First-principles data

Crystal  Symmetry  Theory  Second-order elastic constant C44 [GPa]  Poisson's ratio νH in the Hill approximation  Polycrystalline longitudinal elastic wave velocity vl [km/s]  Polycrystalline shear wave velocity [km/s]  Debye temperature ΘD from the average sound velocity [K]
Br2Ca3ISb  P4/mmm, no. 123  SevenNet-0 (machine-learned potential)  7.36  0.325  3.729  1.900  194.2
calcium nickel platinum nitride Ca2NiPtN  P4/mmm, no. 123  PET-OMat-S (machine-learned potential)  31.11  0.277  4.707  2.613  332.5
Mo-Ag compound Mo4Ag  I4/m, no. 87  PET-OMat-S (machine-learned potential)  72.19  0.353  5.329  2.539  336.1
copper mercury gallium selenide CuHg2GaSe4  I-42m, no. 121  PBEsol  28.60  0.348  3.501  1.691  193.7